First-principles data

a single Rh adatom on Si(100)-(2×1), with one H on each dimer atom was studied in r2SCAN+rVV10 (remark: the adatom is metastable, as it's lower once it enters or rearranges the surface; it lies within the top layers, so is no ordinary adatom), where its nearest-neighbour distance to Si at the preferred adsorption site equals 2.34 Å, its vertical adatom height in the most favourable adsorption site, referenced to the clean surface's outermost atom equals -2.75 Å, its QTAIM (Bader) charge at the minimum-energy site equals -0.53 e and its absolute Hirshfeld spin moment of the adatom at its most stable site equals 0.46 μ_B.